At the HSE06 level, oxygen vacancy containing a single hydrogen atom, low-density amorphous InGaZnO4, 4.75 g/cc (3-In environment, 3-site mean) (remark: a learned potential made the glass; not checked against measurements; leaves out levels buried in the valence band; some of its traps are shallow in r2SCAN, and may ionise in a larger cell) shows an occupied Kohn–Sham defect level relative to the CBM, q = -1 of -0.86 eV.